DFT results

WV (space group Imma) by r2SCAN -> volume 14 Å³ per atom
In3Pt5 (space group Cmmm) by r2SCAN -> bulk modulus 185 GPa
Hf26C (space group Im-3m) by r2SCAN (remark: the magnetic order is undecided) -> largest atomic moment 0.06 μB, magnetisation 0.02 T, size of the spin polarisation at Fermi level 1 %
GaCsTe2 (space group C2/c) by DD-r2SCANH with spin-orbit coupling -> calculated band gap 2.7 eV
Pd20Te7 (space group R-3), (11-23) surface by r2SCAN -> surface energy 0.9 J/m²
CsAsF6 (space group R-3m) by r2SCAN -> bulk modulus 13 GPa
Ga2Al4O9 (space group P3c1) by HSE06 -> magnetic moment 0.0 μB per atom
ZnSc4In2SnS12 (space group P21) by r2SCAN -> shear modulus 15 GPa, Young's modulus 39 GPa